Simulation summary

Q: What does DFT-r2SCAN give for MgZrPdZn (F-43m)?
A: The mean atomic volume is 17.3 Å³ per atom.

Task: estimate the DFT-r2SCAN result for La2Ni4RhB4 (Fmmm).
Answer: ΔE_f -0.46 eV per atom

Task: estimate the PET-OMat-S (machine-learned potential) result for MgMn3Te4 (P-43m) (remark: not the ground state).
Answer: frequency of the lowest Γ-point optical mode (negative values denote imaginary frequencies) 47.37 cm^-1

Q: What does DFT-r2SCAN give for ordered W0.5Mo0.5PAs (Cm) (+0.75% equibiaxial strain in (010))?
A: The D(E) averaged from about 0.2 eV below to about 0.2 eV above E_F is 0.159 states/eV per atom, the energy relative to the unstrained structure is 1.882 meV atom⁻¹ and the average in-plane stress (σ_xx + σ_yy)/2 (tensile > 0) is 2.677 GPa.

Task: estimate the DFT-PBEsol result for HfTi3O8 (Cm).
Answer: m_e* 0.67 mₑ

Q: What does DFT-PBEsol give for CoIrNi4Zn2C2 (I4/mmm) (remark: without LO-TO splitting)?
A: The maximum zone-center phonon frequency (no LO-TO splitting) is 874 cm^-1.

Q: What does PET-OMat-S+D3(BJ) (machine-learned potential) give for Mg2Ga2S5 (P-3m1) (-2% biaxial strain in the (0001) plane)?
A: The energy relative to the unstrained structure is 7.265 meV atom⁻¹ and the average in-plane stress (σ_xx + σ_yy)/2 (tensile > 0) is -3.026 GPa.

Q: What does optB88-vdW give for TiFeSb (P63mc)?
A: The D(E) averaged from about 0.2 eV below to about 0.2 eV above E_F is 0.746 states/eV per atom, the spin polarization P close to the Fermi level is -73.57 % and the largest single-site spin moment (m_max) is 1.105 μB.

Q: What does GFN1-xTB (tight binding) give for SnGe2C4Si (Aem2)?
A: The total-energy difference E − E(ordered I-4) is -0.280 meV atom⁻¹.

Task: estimate the DFT-PBEsol result for MgAu2SiS4 (I-42m).
Answer: computed E_g^dir 0.509 eV

Q: What does PET-OMAD-S (machine-learned potential) give for Nb3CAs (Cmcm)?
A: The ΔE_f is -0.67 eV per atom.

Task: estimate the DFT-HSE06 result for akermanite dicalcium magnesium disilicate.
Answer: threshold energy for strong absorption (10 per micrometer) 7.544 eV, reflectance at 589 nm 5.683 %, refractive index at 589 nm 1.626, k at 589 nm 0.000, refractive index at 193 nm 1.833 and k at 193 nm 0.000
Experiment gives Ca2MgSi2O7 (P-421m) a refractive index of 1.63 (akermanite, at 589 nm, single value for birefringent crystal).